{"compound": "monoclinic aluminum chromium chloride AlCrCl6", "space_group": "C2", "method": "r2SCAN+U+rVV10", "in-plane hole effective mass [m_e]": 4.4, "hole density-of-states effective mass [m_e]": 3.8, "effective density of states at the valence band edge at 300 K [cm^-3]": 1.9e+20, "valence-band separation Ev1 − Ev2 within the VBM spin channel [eV]": 0.08, "ΔE to VB top of opposite spin [eV]": 0.33}
{"compound": "tetragonal potassium radium tin telluride K2RaSnTe4", "space_group": "I-42m", "method": "HSE06", "calculated electronic band gap [eV]": 1.57}
{"compound": "orthorhombic Ni-Al compound NiAl6", "space_group": "Cmcm", "method": "r2SCAN", "⟨V_Bader⟩(Ni) [Å3]": 26.1, "⟨V_Bader⟩(Al) [Å3]": 13.1}
{"compound": "Rb2LiNbS4", "space_group": "P-1", "method": "r2SCAN+rVV10", "⟨V_Bader⟩(Rb) [Å3]": 28.5, "⟨V_Bader⟩(Li) [Å3]": 3.7, "⟨V_Bader⟩(Nb) [Å3]": 14.4, "⟨V_Bader⟩(S) [Å3]": 36.9}
{"compound": "rhombohedral RaB2H6", "space_group": "R3m", "method": "r2SCAN+rVV10", "formation energy relative to the convex hull [meV per atom]": 32, "atomisation energy per atom [eV atom⁻¹]": 3.57, "theoretical density [g/cc]": 4.04, "spin-orbit-corrected formation energy per atom [eV atom⁻¹]": -0.429}
{"compound": "tetragonal Pd-Ga-Al compound PdGaAl4", "space_group": "I4_1/amd", "method": "r2SCAN", "dNN(Pd–Al) [Å]": 2.54, "dNN(Ga–Al) [Å]": 2.62}
{"compound": "rhombohedral Ba-Ni-Ir compound BaNi2Ir", "space_group": "R-3m", "method": "r2SCAN", "N(EF) with SOC [per eV per atom]": 1.17}
{"compound": "triclinic C16H17N3O3", "space_group": "P-1", "method": "r2SCAN+rVV10", "me* (DOS) [m_e]": 8.5, "Nc at 300 K [cm^-3]": 6.2e+20, "energy separation to the next conduction band [eV]": 0.00, "hole effective mass mp* [m_e]": 15, "hole density-of-states effective mass [m_e]": 6.9, "effective density of states at the valence band edge at 300 K [cm^-3]": 4.6e+20}
{"compound": "monoclinic V2MoTe5Se", "space_group": "Cm", "method": "r2SCAN+rVV10", "absolute local spin moment on V including SOC [μ_B]": 1.26, "absolute local spin moment on Mo including SOC [μ_B]": 0.14}
{"compound": "orthorhombic La-Ni-Al compound La3Ni3Al2", "space_group": "Pnma", "method": "r2SCAN", "⟨V_Bader⟩(La) [Å3]": 24.9, "⟨V_Bader⟩(Ni) [Å3]": 24.7, "⟨V_Bader⟩(Al) [Å3]": 12.7}
{"compound": "cubic Ir-Cu-Zn-Ga compound IrCuZnGa", "space_group": "F-43m", "system": "193Ir Mössbauer effect", "method": "r2SCAN", "Ir Mössbauer shift δ (w.r.t. Ir metal) [mm/s]": 0.07, "Ir quadrupole splitting [mm/s]": 0.00}
{"compound": "rhombohedral Ta-Cr-Ga compound Ta2Cr3Ga", "space_group": "R-3m", "method": "r2SCAN", "real permittivity ε′ at 633 nm": 1.7, "imaginary part of the dielectric function at 633 nm": 30}
{"compound": "monoclinic La-Co-Ni compound La2CoNi2", "space_group": "C2/m", "method": "r2SCAN", "largest spin magnetic moment in an atom-centered sphere [μ_B]": 1.52}
{"compound": "orthorhombic calcium zinc manganese oxide Ca2ZnMnO5", "space_group": "Cmc2_1", "method": "r2SCAN+U", "C44 [GPa]": 70.1, "C55 [GPa]": 37.9, "C66 [GPa]": 66.2}
{"compound": "orthorhombic lanthanum iron nickel silicide La2FeNiSi4", "space_group": "Amm2", "method": "r2SCAN", "logarithmic volume derivative of the magnetic moment": 1.39, "bulk modulus under hydrostatic loading [GPa]": 104}
{"compound": "NiInGa4", "space_group": "P21/m", "method": "r2SCAN", "3d-projected electron count per Ni site in the occupied bands": 8.9, "mean energy of the filled nickel 3d states measured from the Fermi level [eV]": -2.35, "5s-projected electron count per In site in the occupied bands": 1.1, "mean energy of the filled indium 5s states measured from the Fermi level [eV]": -5.10, "5p-projected electron count per In site in the occupied bands": 1.7, "mean energy of the filled indium 5p states measured from the Fermi level [eV]": -4.36}
{"compound": "tetragonal bismuth neptunium oxide BiNpO4", "space_group": "P4/mmm", "method": "r2SCAN shifted to the HSE06 gap", "real part of the refractive index at 589 nm with the electric field perpendicular to c": 2.45, "real part of the refractive index for E ∥ c at 589 nm": 2.68}
{"compound": "orthorhombic Y-Cu-Al compound Y3Cu3Al8", "space_group": "Immm", "method": "r2SCAN", "calculated electronic band gap [eV]": 0.00}
{"compound": "orthorhombic potassium scandium fluoride KSc2F7", "space_group": "Cmmm", "method": "r2SCAN", "average Bader charge of K [e]": 0.92, "average Bader charge of Sc [e]": 2.27, "average Bader charge of F [e]": -0.78}
{"compound": "tetragonal Nb-Pd-Zn compound NbPd15Zn4", "space_group": "P4/mmm", "method": "r2SCAN", "⟨V_Bader⟩(Nb) [Å3]": 12.4, "⟨V_Bader⟩(Pd) [Å3]": 15.7, "⟨V_Bader⟩(Zn) [Å3]": 11.3}
{"compound": "rhombohedral europium rhenium sulfide Eu2Re6S11", "space_group": "R-3c", "method": "r2SCAN", "⟨V_Bader⟩(Eu) [Å3]": 20.8, "⟨V_Bader⟩(Re) [Å3]": 13.3, "⟨V_Bader⟩(S) [Å3]": 23.0}
{"compound": "rhombohedral ordered BaPt3In0.5Ga0.5", "space_group": "R-3m", "method": "r2SCAN", "average Bader charge of Ba [e]": 1.40, "average Bader charge of Pt [e]": -0.70, "average Bader charge of In [e]": 0.69, "average Bader charge of Ga [e]": 0.70}
{"compound": "SiO2", "space_group": "C2/m", "method": "r2SCAN", "ΔHf [eV atom⁻¹]": -3.01, "measured": "SiO2 (c II, P3121): formation enthalpy = -910.7 kJ/mol (298.15 K, crystalline form stable below 848 K)"}
{"compound": "monoclinic ordered Cs1.5Na0.5UTe3", "space_group": "C2/m", "method": "r2SCAN+rVV10", "mean energy of the filled tellurium 5s states measured from the Fermi level [eV]": -10.53, "5p-projected electron count per Te site in the occupied bands": 4.7, "mean energy of the filled tellurium 5p states measured from the Fermi level [eV]": -1.98}